wurtzite gallium(III) nitride in P63mc, #186, Mn–vacancy complex (MnGa–VN), charge +1, spin 2, about Cs symmetry, nucleus: Mn with 3 N at 1.92 to 1.93 Å, part of the defect and with the most spin by HSE06 (remark: not checked against measurements; the sign means little, as η is near 1) -> quadrupole coupling eQVzz/h of ⁵⁵Mn -68.7 MHz, field-gradient asymmetry η 0.91